First-principles data

Task: estimate the PBEsol result for 3R-AgInO2.
Answer: Voigt–Reuss–Hill shear modulus 31.60 GPa, VRH Young's modulus 87.42 GPa, stiffness matrix element C11 172.7 GPa, stiffness matrix element C12 73.91 GPa and stiffness matrix element C13 90.44 GPa

Q: What does r2SCAN give for Ti2CuAg in P4/mmm (remark: doubtful)?
A: The λep is 0.767.